When FePd2PtNi4 (P2/m, #10) is calculated with PBEsol (remark: doubtful: it relaxed to a cell whose proportions differ from the given one's by over 8%), the enthalpy of formation is -0.03 eV atom⁻¹. When infinite-layer YNiO2 (P4/mmm) is calculated with HSE06 (remark: doubtful), the elastic constant C44 is 25.63 GPa, the highest spin moment of any atom is 0.964 Bohr magnetons, the Hill-averaged Poisson ratio is 0.322, the polycrystalline longitudinal sound velocity is 6.268 km s⁻¹, the transverse elastic wave velocity in the polycrystal is 3.211 km s⁻¹ and the Debye temperature derived from elastic moduli is 473.2 K. We ran r2SCAN on Cd3Mg3TeS3Se2 (Cm, #8) (remark: doubtful) and found that its hole effective mass mh* harmonically averaged over directions is 0.551 m_e. When MnFeSn (Pnma, #62) is calculated with N12, the electronic DOS in a window of about ±0.4 eV centered on the Fermi energy is 0.852 states/eV per atom, the DOS spin polarization near EF is -38.10 % and the highest spin moment of any atom is 2.637 Bohr magnetons. We ran HSE06 on Ga4NAs2Sb (R3m, #160) and found that its electronic DOS in a window of about ±0.2 eV centered on the Fermi energy is 0.075 states/eV per atom. We ran PET-OMat-S (machine-learned potential) on Pb3Zn2Te5 (Cm) (remark: doubtful: it relaxed to a cell whose proportions differ from the given one's by over 8%) and found that its enthalpy of formation is -0.35 eV atom⁻¹. When Fe7GaAl4 (P-3m1, #164) is calculated with PBEsol, the cell volume per atom is 11.9 Å^3/atom. When MnAs2Se2 (P-3m1, #164) is calculated with LDA (remark: doubtful), the DOS spin polarization near EF is -12.97 %. We ran r2SCAN-L on IrCu (I41/amd, #141) and found that its electronic DOS in a window of about ±0.2 eV centered on the Fermi energy is 0.974 states/eV per atom and its mean carrier speed at the Fermi energy is 2.835 10⁵ m/s. We ran LDA+SOC on ordered LaP0.5As0.5 (P4/mmm, #123) and found that its electronic DOS in a window of about ±0.2 eV centered on the Fermi energy is 0.104 states/eV per atom. When ordered Si1.5Ge0.5C3 (Cm, #8) (ε_[100] = -2.4%, uniaxial) is calculated with r2SCAN, the maximum distance from Si to its first-shell neighbors is 1.902 Å and the mean transverse strain ε_trans is 0.285 %. When SnPt2S3Se3 (P3m1, #156) (under biaxial strain of -1.6% in the (0001) plane) is calculated with r2SCAN+D3(BJ)-ATM, the CBM effective mass is 0.50 m_e. When La4NiO8 (Cmmm) (-1% uniaxial strain along [001]) is calculated with r2SCAN, the E_strain is 0.684 meV/atom and the stress along the uniaxial loading direction (positive for tension) is -1.457 GPa. When μ-Nb6Co7 (R-3m, #166) (at a pressure of 15 GPa) is calculated with PBEsol+DMFT, the long-time d-shell moment in the paramagnet (maximum over sites) is 0.415 Bohr magnetons, the maximum short-time (τ = 0) d-shell moment is 1.745 Bohr magnetons and the quasiparticle mass renormalisation is 1.322. We ran PBEsol on MgCuAgI4 (C2, #5) and found that its calculated electronic band gap is 1.88 eV. We ran PBEsol+SOC on Gd6UO12 (R-3, #148) and found that its highest spin moment of any atom is 6.732 Bohr magnetons and its maximum magnitude of the site-projected orbital moment is 0.016 Bohr magnetons.